Relaxed structures from a DFT study of Al on Si's site next to Si on N's site in Si3N4 (P63/m)

They can include metastable forms and reference structures, such as a clean host or a free molecule. Learned potentials proposed many of the starting structures, and made any amorphous part.

A periodic cell (AlN95Si72, charge -1, net moment 1 μB), relaxed in HSE06:
168
Lattice="0 -13.173 0 11.4082 -6.5865 0 -3.8027 6.5865 11.6245" pbc="T T T"
N 8.695 -15.415 0.727
Si 5.696 -14.524 0.726
Si 10.042 -14.335 0.728
Al 1.952 -14.01 0.727
N 5.395 -12.819 0.727
N 8.954 -11.225 0.725
N 1.402 -11.136 0.73
Si -0.204 -10.498 0.731
Si 7.387 -10.486 0.724
N 0.004 -8.789 0.73
N 7.61 -8.782 0.726
N 4.82 -8.708 0.73
Si 1.587 -8.118 0.732
Si 9.205 -8.131 0.725
Si 6.25 -7.735 0.729
N 1.324 -6.414 0.73
N 9.061 -6.399 0.727
N 5.231 -4.848 0.73
Si 3.612 -4.257 0.729
N 0.739 -2.167 0.727
Si 3.737 -2.143 0.727
N 10.417 -17.602 2.193
Si 7.904 -15.878 2.201
N 6.423 -15.028 2.222
N 9.967 -13.394 2.182
Si 5.2 -11.954 2.19
Si 9.785 -11.672 2.182
Si 2.206 -11.547 2.234
N 3.817 -10.925 2.186
N 6.59 -10.928 2.204
Si 4.024 -9.217 2.184
N 9.962 -8.6 2.22
N 2.432 -8.531 2.191
N 6.264 -6.826 2.212
Si 1.319 -5.495 2.204
Si 9.02 -5.454 2.184
Si 6.065 -5.114 2.196
N 2.799 -4.637 2.22
N -0.033 -4.429 2.205
N 7.641 -4.411 2.184
Si 0.139 -2.709 2.192
N 2.214 -13.216 2.335
Si 5.414 -14.677 3.594
Si 10.036 -14.323 3.646
N 5.201 -12.948 3.62
N 8.966 -11.217 3.64
N -0.006 -8.772 3.637
N 4.815 -8.737 3.648
N 9.03 -6.384 3.647
N 5.204 -4.606 3.619
Si 3.592 -3.935 3.597
N 1.014 -2.21 3.625
N 3.8 -2.194 3.586
Si 2.39 -1.127 3.616
N 8.696 -15.408 3.666
N 1.396 -11.056 3.692
Si -0.22 -10.475 3.659
Si 7.399 -10.486 3.655
N 7.602 -8.782 3.699
Si 1.585 -8.124 3.656
Si 9.182 -8.109 3.662
Si 6.234 -7.749 3.662
N 1.333 -6.418 3.67
Si 5.177 -12.017 5.083
Si 2.206 -11.639 5.102
N 3.803 -10.973 5.096
N 6.58 -10.996 5.095
Si 4.01 -9.258 5.093
N 2.433 -8.545 5.108
N -1.423 -6.791 5.092
N 6.196 -6.783 5.099
Si 1.372 -5.44 5.092
Si 8.989 -5.429 5.094
Si -1.594 -5.067 5.087
Si 6.015 -5.059 5.085
N -0.003 -4.395 5.099
N 2.788 -4.427 5.066
N 7.607 -4.393 5.09
Si 0.216 -2.68 5.086
Si 7.824 -2.679 5.089
N -1.371 -1.973 5.101
N 6.24 -1.96 5.064
N 2.372 -0.198 5.099
N -1.016 2.171 5.108
N 8.627 -15.356 6.543
N 5.209 -12.971 6.531
N 8.978 -11.194 6.529
Si 7.394 -10.496 6.541
N 4.824 -8.762 6.539
Si 9.199 -8.105 6.546
Si -1.387 -7.739 6.543
Si 6.223 -7.738 6.545
N 9.012 -6.381 6.539
N 5.174 -4.607 6.531
Si 3.584 -3.91 6.517
N 1.025 -2.182 6.54
N 3.801 -2.194 6.507
Si 5.396 -1.524 6.515
Si 2.42 -1.149 6.533
N 1.376 -11.191 6.561
Si -0.212 -10.498 6.563
N -0.002 -8.78 6.556
N 7.605 -8.779 6.558
Si 1.592 -8.105 6.56
N 1.404 -6.382 6.55
Si 5.185 -12.021 7.983
N 3.805 -10.98 7.988
N 6.587 -11.005 7.986
Si 4.021 -9.265 7.991
N 2.436 -8.546 8.012
N -1.43 -6.787 7.979
N 6.18 -6.785 7.988
Si 1.376 -5.43 7.995
Si -1.596 -5.054 7.984
Si 6.009 -5.062 7.983
N 0.001 -4.388 7.989
N 2.779 -4.409 7.973
N 7.6 -4.393 7.98
Si 0.212 -2.673 7.989
Si 7.818 -2.679 7.994
N -1.363 -1.957 7.989
N 6.23 -1.975 7.968
N 2.395 -0.199 7.985
Si -2.43 1.15 7.994
Si 2.214 1.525 8.001
N -1.014 2.163 8.015
Si 7.385 -10.475 9.43
N 4.893 -8.82 9.413
Si 6.234 -7.734 9.435
N 5.163 -4.629 9.432
N -2.407 -4.47 9.393
Si 3.595 -3.9 9.416
N 1.015 -2.153 9.437
N 3.799 -2.196 9.376
Si -2.216 -1.536 9.437
Si 5.378 -1.524 9.41
Si 2.432 -1.164 9.421
N -2.471 0.17 9.415
N 5.226 0.201 9.432
N -0.002 -8.78 9.491
N 7.599 -8.771 9.452
Si 1.612 -8.09 9.482
Si -1.413 -7.714 9.463
N 1.4 -6.361 9.459
N 1.402 1.98 9.466
Si -0.209 2.652 9.485
N -2.791 4.378 9.454
N -1.588 -6.63 10.744
Si -1.597 -4.961 10.85
Si 5.217 -12.041 10.894
N 3.838 -10.998 10.895
N 6.614 -11.016 10.894
Si 4.101 -9.291 10.878
N 2.62 -8.441 10.855
N 6.163 -6.806 10.898
Si 1.398 -5.367 10.888
Si 5.982 -5.084 10.892
N 7.572 -4.428 10.874
N 0.014 -4.338 10.898
N 2.788 -4.341 10.869
Si 7.744 -2.708 10.887
Si 0.222 -2.631 10.9
N 6.159 -2.014 10.855
N -1.369 -1.944 10.899
N 2.462 -0.24 10.872
Si -2.484 1.093 10.88
Si 2.263 1.472 10.888
N -1.003 1.95 10.862

A periodic cell (AlN95Si72, charge -2), relaxed in HSE06:
168
Lattice="0 -13.173 0 11.4082 -6.5865 0 -3.8027 6.5865 11.6245" pbc="T T T"
Si 11.079 -17.171 0.726
N 8.595 -15.328 0.722
Si 5.383 -14.706 0.718
Si 10.028 -14.347 0.723
N 5.173 -12.984 0.713
N 1.356 -11.151 0.727
N 8.975 -11.192 0.722
Si 7.332 -10.567 0.715
N 7.452 -8.894 0.717
N -0.024 -8.812 0.727
N 4.751 -8.752 0.727
Al 9.208 -8.506 0.724
Si 1.558 -8.172 0.734
Si 6.197 -7.78 0.724
Si 10.149 -6.465 0.727
N 1.462 -6.435 0.736
N 5.187 -4.616 0.728
Si 3.602 -3.913 0.735
N 1.003 -2.238 0.727
N 3.784 -2.195 0.729
Si 2.374 -1.17 0.728
Si 7.825 -15.858 2.181
N 6.226 -15.147 2.167
N 2.359 -13.381 2.18
N 9.996 -13.383 2.173
Si 5.143 -12.043 2.169
Si 2.164 -11.646 2.175
Si 9.828 -11.649 2.181
N 6.568 -11.071 2.183
N 3.774 -10.993 2.178
Si 3.987 -9.275 2.181
N 2.403 -8.586 2.202
N 6.19 -6.805 2.169
Si 1.419 -5.477 2.173
Si 6.025 -5.077 2.18
N 0.041 -4.468 2.173
N 2.801 -4.427 2.181
N 7.595 -4.394 2.218
Si 0.223 -2.751 2.22
N 10.293 -17.31 2.314
Si 9.047 -5.394 2.258
N 10.023 -8.866 2.368
N 8.602 -15.308 3.642
Si 5.393 -14.704 3.615
Si 10.019 -14.309 3.637
N 5.176 -12.985 3.62
N 8.957 -11.262 3.637
N 1.348 -11.192 3.646
Si 7.393 -10.515 3.609
N 4.817 -8.769 3.624
N 7.602 -8.798 3.638
Si 6.234 -7.752 3.621
N 1.461 -6.379 3.644
N 5.176 -4.624 3.633
Si 3.595 -3.917 3.633
N 3.803 -2.201 3.625
Si 2.421 -1.16 3.633
Si -0.216 -10.415 3.693
N 0.019 -8.714 3.721
Si 1.607 -8.095 3.654
Si 9.214 -8.129 3.655
N 9.033 -6.39 3.729
N 1.054 -2.211 3.654
Si 5.174 -12.018 5.056
Si 2.199 -11.65 5.085
N 3.795 -10.978 5.073
N 6.576 -10.998 5.06
Si 4.021 -9.265 5.082
N 2.441 -8.558 5.101
N -1.407 -6.786 5.101
N 6.19 -6.793 5.074
Si 1.384 -5.425 5.082
Si 9 -5.428 5.135
Si -1.597 -5.07 5.085
Si 6.02 -5.066 5.081
N -0.003 -4.394 5.082
N 2.786 -4.409 5.088
N 7.61 -4.386 5.109
Si 0.207 -2.676 5.094
Si 7.816 -2.669 5.084
N -1.366 -1.967 5.136
N 6.225 -1.977 5.064
N 2.382 -0.204 5.087
N -1.021 2.21 5.138
N 8.625 -15.344 6.536
N 5.209 -12.964 6.492
N 1.377 -11.201 6.55
N 8.975 -11.201 6.533
Si 7.393 -10.486 6.501
N 4.829 -8.76 6.53
N 7.614 -8.773 6.514
Si 1.594 -8.105 6.543
Si -1.381 -7.74 6.545
Si 6.233 -7.738 6.527
N 1.408 -6.381 6.531
N 5.175 -4.615 6.53
Si 3.591 -3.908 6.537
N 1.029 -2.188 6.548
N 3.801 -2.192 6.524
Si 5.394 -1.514 6.509
Si 2.42 -1.155 6.541
Si -0.206 -10.489 6.574
N 0.005 -8.774 6.574
Si 9.205 -8.095 6.56
N 9.021 -6.371 6.59
Si 5.199 -12.017 7.945
N 6.582 -10.963 7.94
N 6.23 -1.971 7.935
N 3.81 -10.974 7.969
Si 4.019 -9.258 7.984
N 2.43 -8.559 7.988
N -1.416 -6.789 7.998
N 6.196 -6.784 7.971
Si 1.371 -5.436 7.983
Si -1.607 -5.064 7.993
Si 6.008 -5.067 7.984
N -0.009 -4.396 7.987
N 2.775 -4.419 7.982
N 7.601 -4.389 8.008
Si 0.217 -2.681 7.997
Si 7.809 -2.67 7.986
N -1.359 -1.972 8.001
N 2.385 -0.21 7.996
Si -2.419 1.168 8.025
Si 2.221 1.518 7.998
N -1.016 2.185 8.018
Si 7.389 -10.413 9.383
N 4.802 -8.722 9.427
N 7.625 -8.712 9.361
Si 1.593 -8.117 9.443
Si -1.38 -7.745 9.449
Si 6.217 -7.72 9.435
N 1.377 -6.398 9.424
N 5.151 -4.676 9.43
N -2.456 -4.605 9.433
Si 3.588 -3.932 9.441
N 3.795 -2.215 9.418
Si -2.195 -1.507 9.441
Si 5.408 -1.545 9.417
N 5.229 0.195 9.35
N 1.377 1.963 9.447
N -2.751 4.382 9.426
N 0.004 -8.785 9.46
N 1.016 -2.188 9.455
Si 2.429 -1.169 9.451
N -2.344 0.21 9.458
Si -0.204 2.672 9.464
N 6.217 -2.281 10.704
Si 5.246 -11.981 10.82
N 6.491 -10.724 10.763
N 3.794 -10.981 10.859
Si 4.023 -9.272 10.888
N 2.425 -8.56 10.892
N -1.443 -6.794 10.901
N 6.192 -6.795 10.899
Si 1.34 -5.458 10.88
Si -1.639 -5.059 10.903
Si 6.024 -5.061 10.888
N 2.765 -4.485 10.87
N 7.646 -4.466 10.911
N -0.029 -4.407 10.887
Si 0.184 -2.689 10.898
Si 7.827 -2.749 10.859
N -1.399 -2 10.892
N 2.387 -0.219 10.903
Si -2.384 1.112 10.925
Si 2.224 1.509 10.9
N -1.001 2.161 10.914
